{"formula": "CrO (chromium monoxide)", "sg": "P4₂/mmc", "case": "(001)-plane biaxial strain: -2.4%", "xc": "SCAN0", "theoretical Eg [eV]": 4.4}
{"formula": "Cd₃Pb₂SeTe₄", "sg": "I4mm", "xc": "DFT-r2SCAN", "theoretical Eg [eV]": 0.0}
{"formula": "N₄TiWZr₂", "sg": "C2/m", "xc": "OFR2", "theoretical Eg [eV]": 0.0}
{"formula": "Fe₃N₂", "sg": "I4/mmm", "case": "antiferromagnetic order between adjacent (100) planes", "xc": "DFT-HSE06", "theoretical Eg [eV]": 0.0}
{"formula": "BaGe₄O₉ (barium tetragermanate)", "sg": "P321", "case": "under biaxial strain of +1.6% in the (112̄0) plane, other dimensions fixed", "xc": "HSE03", "theoretical Eg [eV]": 4.7}
{"formula": "CdGaInO₄", "sg": "R3m", "xc": "DFT (LDA)", "theoretical Eg [eV]": 0.6}
{"formula": "NiSn₄", "sg": "P3₁21", "case": "at the lattice parameters of IrSn₄", "xc": "DFT-HSE06", "theoretical Eg [eV]": 0.0}
{"formula": "Al₂EuPt", "sg": "R3m", "xc": "HSE12s", "theoretical Eg [eV]": 0.0}
{"formula": "Hf₃S₃Se₂Te", "sg": "P3m1", "xc": "HSE03", "theoretical Eg [eV]": 0.0}
{"formula": "cubic BaTiO3", "sg": "Pm-3m", "case": "at 4 GPa", "experimental value": "BaTiO3 (Pm-3m) at ambient pressure: band gap 3.41 eV (thermal gap from high-temperature equilibrium conductivity (above 600 C), conductivity minimum vs PO2)", "xc": "B3LYP", "theoretical Eg [eV]": 3.6}
{"formula": "SrS₃ (strontium trisulfide)", "sg": "Aea2", "case": "(001)-plane biaxial strain: -2.4%", "xc": "B3LYP", "theoretical Eg [eV]": 2.7}
{"formula": "AlIn₅P₅Sb", "sg": "Pmm2", "xc": "B3LYP", "theoretical Eg [eV]": 1.3}
{"formula": "CoScSi₂Ta", "sg": "C2/m", "case": "at the lattice parameters of ScZrCoSi₂", "xc": "N12", "theoretical Eg [eV]": 0.0}
{"formula": "Fe3In", "sg": "P63/mmc", "xc": "MS-PBEl", "theoretical Eg [eV]": 0.0}
{"formula": "Bi₂ClS₄Sc", "sg": "C2/m", "xc": "DSH", "theoretical Eg [eV]": 2.7}
{"formula": "ordered NaSe₀.₅S₀.₅", "sg": "P6₃mc", "case": "(101̄0)-plane biaxial strain: +0.8%", "xc": "DFT-PBEsol", "theoretical Eg [eV]": 0.7}